Calculated properties

## gaseous ozone (O3), O atom (bonded to 2 O), isolated molecular species
PBEsol ΔSCF on r2SCAN+rVV10 geometries results
O 1s BE (vs. E_vac, one-point calibration to experiment): 547.25 eV
O 1s chemical shift referenced to the oxygen atom bonded to 2 H in the free H₂O molecule: 7.35 eV

## alpha-quartz SiO2 [P3221], B on Si's site next to Ge on Si's site, charge +1, spin 1, about C1 symmetry, nucleus: O with 1 B at 1.43 Å and 1 Ge at 1.79 Å, 2.49 Å from the atom with the most spin
r2SCAN on HSE06 geometries results
remark: HSE06, which gave the structure, may spread the hole too far; in a test radical the isotropic part was over 25% off the all-electron value
isotropic ¹⁷O HFCC: -35.3 MHz
¹⁷O anisotropic HFCC A_aniso (A∥ = A_iso + 2A_aniso): -31.0 MHz

## Mn at the Rh(111)/TaN(0001) coincidence interface with Ta-terminated WC-type TaN, solute coverage 1 atom per 1.00 nm², 16:13 coincidence cell, 13.9° rotation, TaN strained 1.5% and 1.5%
r2SCAN results
remark: this method missed its lab check; an idealized interface, with no sites tried inside the TaN; the host has moments that may be an artifact; the conductor would break within itself first
ΔW_sep per solute atom (Rice-Wang), solute on the TaN fracture surface, negative for embrittlement: 0.65 eV
ΔW_sep/A, solute on the TaN fracture surface: 0.10 J m-2

## amorphous Ga2O3, O atom (bonded to 3 Ga; 2.15 Å from the defect) at an O vacancy (charge 0; the missing O was bonded to 3 Ga; nearest metals Ga at 1.3 Å, Ga at 1.7 Å, Ga at 2.4 Å, Ga at 3.3 Å and Ga at 3.7 Å)
HSE06 on r2SCAN geometries results
remark: such values missed their lab check; a learned potential made the glass
nuclear quadrupole coupling constant C_Q of ¹⁷O: 6.30 MHz

## free-standing (101) slab of polar orthorhombic (Pca21) HfO₂ with 8 cation layers, top and bottom surfaces each with 3 adsorbed H₂O per 36 Å² cell, polar direction c
r2SCAN+rVV10 results
remark: not checked against measurements; it may have no barrier to the lower form; only metastable
mean bond length in cation plane 1 from the P+ surface: 2.113 Å
mean bond length in cation plane 2 from the P+ surface: 2.115 Å
mean bond length in cation plane 3 from the P+ surface: 2.123 Å
mean bond length in cation plane 4 from the P+ surface: 2.120 Å
mean bond length in cation plane 5 from the P+ surface: 2.123 Å
mean bond length in cation plane 6 from the P+ surface: 2.119 Å

## (22-41) twin boundary in WC-type WC
PBEsol + Landauer transport results
remark: the same calculation in r2SCAN missed its lab check on pure metals' clean boundaries
AR: 12.0 fΩ m²
mean electron reflection probability: 78.5 %
Landauer conductance per unit area: 0.06528 ×10¹⁵ S/m²

## ligand-transfer intermediate in the gas-phase reaction MoOCl₃ + BH₃ → MoH(O)Cl₂ + BH₂Cl, doublet, with both the old and the new bonds
PBE0-D3(BJ)//ωB97X-D3(BJ) results
remark: not checked against measurements
enthalpy relative to the separated reactants at 298 K: -112.5 kJ mol⁻¹

## the reaction MoO2Br2* + H* → MoO2Br* + HBr* on Mo(110) precovered with 10.7 H per nm², 1.12 nm² cell
RPBE//rev-vdW-DF2 results
remark: it may split as it lands; only an estimate, as no saddle converged
reaction barrier referenced to the separately adsorbed reactants: 2.44 eV